Computed values

PBE predicts that Cd1 S3 Se3 Zn5 (Cm) (-0.5% isotropic strain within the (001) plane) has a conduction-band effective mass of 0.13 m_0.

vdW-DF-cx predicts that C1 F1 Na1 O3 Zn1 (P-6m2) (at 6 GPa) has a conduction-band effective mass of 0.43 m_0.

r2SCAN gives Pb2ScNbO6 (Amm2) (remark: doubtful) a conduction-band effective mass of 0.99 m_0.

PBEsol+D3 gives N4 Sn3 (I-43d) a conduction-band effective mass of 0.15 m_0.

GFN1-xTB (tight binding) predicts that SnSi5C6 (P3m1) has a conduction-band effective mass of 0.74 m_0.

PBEsol predicts that Cr1 Cu1 O2 (C2/m) (ε_biax = +1% in the (001) plane, all other strains zero) has a conduction-band effective mass of 0.86 m_0.

PBEsol gives Al1 Ga5 P6 (P3m1) (uniaxial strain ε = +1% along [1-100]) a conduction-band effective mass of 0.17 m_0.

GLLB-SC predicts that Ge1 N8 Si2 Sn3 (Pm) has a conduction-band effective mass of 0.25 m_0.

PBEsol gives Pb2ZrTiO6 (P4mm) (-3% uniaxial strain along [110]) (remark: doubtful: it relaxed to a cell whose proportions differ from the given one's by over 8%) a conduction-band effective mass of 0.75 m_0.

PBE predicts that Hf1 O9 Sn2 Sr3 (P4/mmm) has a conduction-band effective mass of 0.26 m_0.

revTPSS predicts that ZrSiO4 (P321) has a conduction-band effective mass of 0.77 m_0.

r²SCAN+D3(BJ) predicts that TaOBr3 (C2/m) has a conduction-band effective mass of 1.99 m_0.

PBEsol+D3(BJ) predicts that CdHgZn2S4 (P3m1) (+3% biaxial strain in the (0001) plane) has a conduction-band effective mass of 0.11 m_0.

PBE+D3 predicts that Ag1 H2 Li1 (R-3m) has a conduction-band effective mass of 0.17 m_0.

MS2 predicts that F3 Mo1 N3 Te1 (Cm) (remark: doubtful) has a conduction-band effective mass of 1.95 m_0.

PBE gives KAgH2O2 (Pm) a conduction-band effective mass of 0.49 m_0.

PBE+D3(BJ) gives Br7 F1 Ta1 Y1 (P1) (remark: doubtful) a conduction-band effective mass of 2.96 m_0.

PBE predicts that w-BN (P6_3mc) (uniaxial strain ε = +1.5% along [0001]) has a conduction-band effective mass of 0.42 m_0.

PBE+D3 predicts that InGaO3 (R3c) (+3% uniaxial strain along [0001]) has a conduction-band effective mass of 0.18 m_0.

RPBE predicts that rosiaite-type CaSb2O6 has a conduction-band effective mass of 0.40 m_0.

LDA predicts that a 2D form of Ge1 S6 Ta1 V1 (+1.5% in-plane uniaxial strain perpendicular to the shortest lattice vector) (remark: doubtful: the gap is so narrow that the bands may be inverted) has a conduction-band effective mass of 2.53 m_0.

WC predicts that Cd2 S5 Zn3 (R3m) (ε_biax = -3% in the (11-20) plane, all other strains zero) has a conduction-band effective mass of 0.17 m_0.

GLLB-SC gives ZrSn2S6 (C2/m) (-2.25% biaxial strain in the (001) plane) a conduction-band effective mass of 0.75 m_0.

PBE predicts that YOI (P4/nmm) has a conduction-band effective mass of 1.58 m_0.